Calculated properties

We ran DFT (PBEsol) on NaCaTlGe (space group F-43m) and found that its polycrystalline longitudinal sound velocity is 3.399 km/s, its S-wave velocity of the polycrystalline material is 1.992 km/s and its Debye temperature Θ$_D$ from the average sound velocity is 226.5 K. When orthorhombic Bi2 O6 Te1 (space group No. 64) is calculated with PET-OMat-S (machine-learned potential), the atomic volume is 13.9 Å3/atom. We ran DFT (LDA) on tetragonal Ba1 Bi1 Cs1 (space group No. 129) (under 3 GPa) and found that its atomic volume is 42.3 Å3/atom. When a two-dimensional (2D) nanosheet of Br3 Ga2 P3 Si2 is calculated with N12-SX (remark: doubtful), the valence band maximum below the vacuum level is 6.37 eV. When Fe8Au (space group Immm) (no spin) is calculated with hybrid DFT (HSE06) (remark: doubtful: the cells may differ in a second way, such as a distortion that only some of them made, so their differences needn't come from the stated change), the electronic density of states near the Fermi level (within about 0.4 eV) is 0.900 states/eV per atom. When rhombohedral Be1 Ge1 I6 K1 Na1 (space group No. 146) is calculated with DFT (r2SCAN), the electron band mass is 1.27 m_e. We ran rev-vdW-DF2 on monoclinic Hf1 S3 Te3 Zr2 (space group No. 8) ((001) plane strained biaxially by +1.2%) and found that its electronic density of states near the Fermi level (within about 0.2 eV) is 0.180 states/eV per atom, its E$_{strain}$ is 2.291 meV/atom and its average in-plane stress (tensile positive) is 1.191 GPa. We ran DFT (LDA) on MnFeZn2 (space group I4/mmm) (at 3 GPa) and found that its electronic density of states near the Fermi level (within about 0.2 eV) is 0.653 states/eV per atom, its mean Fermi velocity ⟨v$_F$⟩ is 3.886 10⁵ m/s, its spin polarization near E$_F$ is -34.04 % and its maximum local spin moment is 2.794 Bohr magnetons.